Computed values

| Formula | Space group | Theory | Result |
|---|---|---|---|
| InAuTi | No. 216 | r²SCAN | rms vibrational amplitude of titanium along a single axis at T = 0 K 0.043 angstrom; rms vibrational amplitude of gold along a single axis at T = 0 K 0.031 angstrom; rms vibrational amplitude of indium along a single axis at T = 0 K 0.036 angstrom |
| chalcopyrite ZnSnP2 | I-42d | r²SCAN | rms vibrational amplitude of zinc along a single axis at T = 0 K 0.047 angstrom; rms vibrational amplitude of tin along a single axis at T = 0 K 0.037 angstrom; rms vibrational amplitude of phosphorus along a single axis at T = 0 K 0.048 angstrom |
| MnCo3La4O12 | No. 2 | r2SCAN+U | rms vibrational amplitude of lanthanum along a single axis at T = 0 K 0.034 angstrom; rms vibrational amplitude of cobalt along a single axis at T = 0 K 0.036 angstrom; rms vibrational amplitude of manganese along a single axis at T = 0 K 0.034 angstrom; rms vibrational amplitude of oxygen along a single axis at T = 0 K 0.058 angstrom |
| MoCrBa2O6 | No. 139 | r2SCAN+U | rms vibrational amplitude of barium along a single axis at T = 0 K 0.033 angstrom; rms vibrational amplitude of chromium along a single axis at T = 0 K 0.036 angstrom; rms vibrational amplitude of molybdenum along a single axis at T = 0 K 0.029 angstrom; rms vibrational amplitude of oxygen along a single axis at T = 0 K 0.055 angstrom |